First-principles data

| compound | space group | case | method | remark | result |
|---|---|---|---|---|---|
| ordered Zr0.5Ti0.5Si | Pmn2_1 | - | r2SCAN | - | volume 16 Å³/atom |
| MnCd6O8 | Fm-3m | - | r²SCAN+U | - | largest atomic moment 2.75 μB; magnetisation 0.00 T; lead of parallel spins over the best other order -3 meV per magnetic atom |
| Ti3PbO7 | P2_1/m | - | r2SCAN | - | volume 12 Å³/atom |
| HfRb4O4(31-2) surface | P-1 | - | r2SCAN | - | surface energy 0.4 J/m2 |
| Zn3BeSe4 | I-42m | - | evGW0 | - | calculated band gap 3.5 eV |
| Pd6SnBi2 | I4mm | - | the RPA on formation and cohesion (on r²SCAN's orbitals) | from white Sn | formation energy by the RPA -0.42 eV per atom |
| Cd3CaSe4 | I-42m | - | r²SCAN+rVV10 | - | energy of formation -1.0 eV/atom |
| Bi3AlS6 | P21/m | temperature: 600, bands: hse06, carriers: holes, doping: 19 | derived from AMSET without the carriers' screening of phonons (r²SCAN's bands fitted to HSE06's, with spin-orbit coupling), and from the phonons' Boltzmann equation (r²SCAN+rVV10) | - | peak figure of merit with holes at 600 K for the lattice scaled from 300 K 0.225 |
| Ba3MgRu2O9 | P63/mmc | - | r2SCAN | - | volume 14 Å³/atom |
| Sr3Ge2O7 | I4/mmm | temperature: 300 | Boltzmann equation in r²SCAN | - | mean lattice thermal conductivity in r2SCAN at 300 K 7.8 W/(m K); lattice thermal conductivity in its worst direction at 300 K by the Boltzmann equation in r2SCAN 5.17 W/(m K); ratio of the best direction's lattice thermal conductivity to the worst's at 300 K by the Boltzmann equation in r2SCAN 1.76; mean width of the phonons, as a share of their frequency, at 300 K by the Boltzmann equation in r2SCAN 2.52 %; share of the lattice thermal conductivity that is tunnelling between modes at 300 K by the Boltzmann equation in r2SCAN 6.97 % |
| NbSe5 | Cmcm | - | r2SCAN | - | density 5.15 g/cm³; energy above competing phases 71 meV/atom; cohesive energy 3.66 eV/atom; states at Fermi level 0.24 per eV per atom |
| KLuO2 | R-3m | (10-14) surface | r2SCAN | - | ionization energy 3.8 eV |